{"formula": "CsKAg4Te2Se", "sg": "C2/m, monoclinic", "case": "temperature: 300, doping: 20", "xc": "DFT (r2SCAN)", "Fermi surface complexity factor at 300 K for an electron concentration of 10²⁰ cm⁻³": 0.8, "peak σS² along the most favorable axis relative to σS² along the least favorable axis at equal n-type doping (300 K)": 5.1, "Nv*K* for holes (p = 10²⁰ cm⁻³, T = 300 K)": 2.0, "p-type power factor anisotropy at 300 K (best-axis peak over worst-axis value at the same doping)": 42.1}
{"formula": "CoSiTe4", "sg": "C2/c", "xc": "r2SCAN+rVV10", "E_form [eV atom⁻¹]": -0.1}
{"formula": "(013)-oriented NbMnSi surface", "sg": "Pnma, orthorhombic", "xc": "DFT (r2SCAN)", "E_surf [J m⁻²]": 2.4}
{"formula": "KAgCuF6", "sg": "C2/c, monoclinic", "xc": "r2SCAN+rVV10", "largest local moment [μ_B]": 1.16, "magnetization [T]": 0.00, "energy gain of the FM state over the most stable alternative spin configuration [meV per magnetic atom]": -48.5}